{"compound": "HZO", "space_group": "Pc, #7", "system": "V_{Zr}, polar orthorhombic phase, Hf and Zr in alternate (001) planes, charge -4, atom: Zr with 7 O at 1.92 to 2.31 Å, 3.7 Å from the defect", "method": "HSE06 ΔSCF on r2SCAN geometries", "remark": "such values missed their lab check, which had only other elements", "core-level Zr 3d binding-energy shift (relative to the perfect crystal) [eV]": -0.88}
{"compound": "monoclinic zirconia", "space_group": "P2₁/c, #14", "system": "Se_{O}, charge 0, on the O site with 3 Zr at 2.05 to 2.16 Å, atom: Zr with 7 O at 2.05 to 2.32 Å and 1 Se at 3.39 Å, 3.4 Å from the defect", "method": "HSE06 ΔSCF on r2SCAN geometries", "remark": "such values missed their lab check, which had only other elements", "core-level Zr 3d binding-energy shift (relative to the perfect crystal) [eV]": 0.15}
{"compound": "orthorhombic-phase (100) Hf₀.₅Zr₀.₅O₂ on top of a-SiO₂", "system": "Zr atom (bonded to 6 O at 1.97 to 2.25 Å; 2.4 Å from the defect's centre; 1.1 Å into the orthorhombic Hf0.5Zr0.5O2 from the interface) at an O vacancy (charge +2; 0.3 Å into the orthorhombic Hf0.5Zr0.5O2 from the interface) in a stack", "method": "HSE06 ΔSCF", "remark": "atoms' shifts narrowly missed their lab check; one small model of the interface; the alloy is an ordered stand-in; includes a wider rearrangement of the stack; atoms move off their sites; the defect has rebonded away from its first site", "core-level Zr 3d binding-energy shift (relative to the mean line inside the orthorhombic Hf0.5Zr0.5O2 without the defect) [eV]": 0.54}